Calculated properties

| formula | symmetry | case | functional | remark | result |
|---|---|---|---|---|---|
| wurtzite aluminum nitride | P6₃mc | O incorporated on the N sublattice complexed with Sc incorporated on the Al sublattice, charge +1, atom: N with 3 Al at 1.87 to 1.88 Å and 1 Sc at 2.02 Å, 2.0 Å from the defect | HSE06 ΔSCF on r²SCAN geometries | such values missed their lab check | core-level N 1s binding-energy shift (relative to the perfect crystal) 0.17 eV |
| dimerized Si(100) (2×1) precovered with one H per dimer atom and loaded with an additional 1.7 HCl per nm² | - | recoil ejection of H from the surface, kick along the outward normal to the H atom, which has 1 H-Si bond to the surface and lies 0.56 Å below the highest atom, 1.18 nm² cell at 0 K, one trajectory after a recoil of 3.701 eV | r²SCAN molecular dynamics | - | rise of the H (at 2.14 fs) 0.53 Å; rise of the H (at 4.95 fs) 1.05 Å; rise of the H (at 9.2 fs) 1.56 Å; rise of the H (at 15.3 fs) 2.05 Å |
| Sn(OH)₃-NHSn(OH)₃ + HF₂⁻ reaction in water (Sn–N cleavage, cluster model of an oxidized Sn nitride surface) | - | 3 further explicit waters, etchant at 1 mol/L, a path on which the metal first binds the new group | r²SCAN-D4/SMD//B3LYP-D4 | this method missed its lab check; includes the metal's uptake of water; the metal may hold too few waters; forms with a further bridge, which can be much lower, were left out | Gibbs energy of the product complex relative to the separated reactants (25 °C) -196.2 kJ/mol |
| hydroxylated (101) face of α-cristobalite SiO₂ with 4.9 OH nm⁻² present as single silanols | - | band of the Hf-N stretch of N bonded to two C and Hf (mixed with the rock of CH3 bonded to N; symmetric N-C stretch of CH3 bonded to N; the higher in wavenumber of 2 such; one mode per cell) at the reacting site after the step O-H* + HfCp(NMe2)3 → O-Hf(C5H5)(NMe2)2* + HNMe2, 1.6 nm² cell | r²SCAN+rVV10 | not checked against measurements; the product may have lower forms | infrared intensity (per cell, field normal to the surface) 0.1 km/mol |
| La,Nb co-doped antipolar orthorhombic Pbca HfO₂ with 6.25% La and 6.25% Nb on the cation sites | - | clamped to the polar phase's (001) plane at +2% biaxial strain, in its own lowest orientation, one quasi-random Hf28La2Nb2O64 cell | r²SCAN+rVV10 | not checked against measurements | shortest edge of the pseudocubic cell 4.950 Å; middle edge of the pseudocubic cell 5.160 Å; longest edge of the pseudocubic cell 5.362 Å |
| the fifth transition state in the aqueous cleavage of the Si-O bond of SiF3-OHf(OH)3 (a cluster model of a silicate of Hf) by HF | - | 3 further explicit waters, etchant at 1 mol/L, associative path; at this point: Si-O breaks | ωB97M-V/SMD//B3LYP-D4 | - | Si-O Wiberg bond order (bond to the leaving group) 0.09; intrinsic atomic orbital charge on the central Si 2.03 e; intrinsic atomic orbital charge on the leaving O -0.84 e |
| arsenic vacancy (V_As) close to the interface of indium-terminated InAs(001) with Al₂O₃ | - | 2.0 Å into the InAs from interface 1, the upper cation-terminated (001) face of InAs against Al2O3 | HSE06 hybrid DFT | one site in one model; a nearby site is lower; a lower state of another sort isn't counted; includes a wider rearrangement of the stack; the defect moves or rebonds away from this site; this method missed its lab check | transition level above valence band of InAs (+3/+1) 0.21 eV |
| O on N's site beside O on N's site in free-standing monolayer h-BN | - | - | r²SCAN+rVV10 + spin-orbit coupling | the conduction band edge is a weakly bound state; such values missed their lab check | transition level below conduction band (+2/+1) 4.89 eV; transition level below conduction band (+1/0) 3.24 eV; transition level below conduction band (0/-1) 0.30 eV |
| uncoated wurtzite-phase ZnO (10-10) | - | ordered monolayer of the thiol C12H10S (R-SH → RS* + H*, R = biphenyl-4-yl, H* on a surface anion) | rev-vdW-DF2 | this kind of calculation missed its lab check | packing density with the lowest energy per molecule (out of 2.39, 2.98 and 3.98) 2.98 molecules/nm² |
| magnesia | Fm-3m | Ga incorporated on the Mg sublattice complexed with a vacant O site, charge 0, spin 1/2, about C4v symmetry, nucleus: O with 5 Mg at 2.03 to 2.11 Å and 1 Ga at 2.23 Å, 2.23 Å from the atom with the most spin, mean of 4 alike | r²SCAN on HSE06 geometries | in a test radical the isotropic part was over 25% off the all-electron value | isotropic ¹⁷O hyperfine coupling a -52.3 MHz; axial ¹⁷O hyperfine coupling b (A∥ = a + 2b) -6.16 MHz |
| the reaction AlI4* → AlI3* + I* on Al-terminated Al3Ti(110) | - | - | harmonic transition-state theory on optB88-vdW//rev-vdW-DF2 | the same calculation in rev-vdW-DF2 missed its lab check on barriers | log10 of the backward rate constant in s⁻¹ (300 °C, per site at unit coverages) -0.6 |
| ferroelectric orthorhombic (Pca2_1) Hf₀.₅Zr₀.₅O₂(001) sandwiched between RuAl(110) electrodes under short-circuit conditions | - | 8 cation planes thick, ordered alloy, CsCl-type RuAl strained to fit the film, abrupt single-domain model, polarization counted from cubic fluorite, with 1/2 O removed and 1/2 F added for each outermost cation at its top interface, polarized toward the top interface | TASK on r²SCAN+rVV10 geometries | not checked against measurements | shift of the top interface's electron barrier from the stoichiometric interface's 0.61 eV |
| bare anatase TiO2(101) | - | ordered monolayer of the carboxylic acid C12H22O2 (R-COOH → RCOO* + H*, R = undec-10-enyl, H* on a surface anion), 3.45 molecules per nm², 2 per cell | r²SCAN+rVV10 on rev-vdW-DF2 geometries | this kind of calculation missed its lab check; such changes were mostly too negative | change in work function on coating (the step in the vacuum level, with no band bending) -0.96 eV |
| BP (F-43m) with C on 1.56% of the P sites (6.7×10²⁰ cm⁻³) | - | periodic array of neutral dopants, at the undoped r2SCAN lattice, no spin-orbit coupling | TASK on r²SCAN geometries | not checked against measurements | dopant scattering potential for holes (rms matrix element times cell volume, between states 0.60 Å⁻¹ apart and 0.33 eV from the band edge) 15 eV Å³ |
| HZO | Pc | F incorporated on the O sublattice complexed with La incorporated on the Hf sublattice, polar orthorhombic phase, Hf and Zr in alternate (001) planes, charge +1, spin 1/2, on the O site with 1 Hf and 2 Zr at a mean 2.11 Å, about C1 symmetry, nucleus: O with 1 O at 2.07 Å, 2 Hf at 2.20 to 2.25 Å and 2 Zr at 2.21 to 2.35 Å, 2.07 Å from the atom with the most spin | HSE06 hybrid DFT | a lower, rearranged state exists | principal ¹⁷O hyperfine value (smallest in size) -5.45 MHz; principal ¹⁷O hyperfine value (middle in size) -5.84 MHz; principal ¹⁷O hyperfine value (largest in size) -206 MHz; core-polarization part of the isotropic ¹⁷O hyperfine coupling 57.4 MHz |
| interstitial H near the HfO₂/In-terminated InAs(001) interface | - | 6.2 Å into the InAs from interface 1, the upper cation-terminated (001) face of InAs against HfO2, bonded to 1 As at charge +1, bonded to 1 In at charge -1 | HSE06 hybrid DFT | one site in one model; one charge is only metastable; its depth differs with its charge; this method missed its lab check | transition level above valence band of InAs (+1/-1) 0.87 eV; transition level below conduction band of InAs (+1/-1) -0.63 eV; transition level above valence band of amorphous HfO2 (+1/-1) 3.41 eV; transition level below conduction band of amorphous HfO2 (+1/-1) 2.14 eV; transition level above valence band of InAs (0/-1) 0.57 eV; transition level below conduction band of InAs (0/-1) -0.33 eV |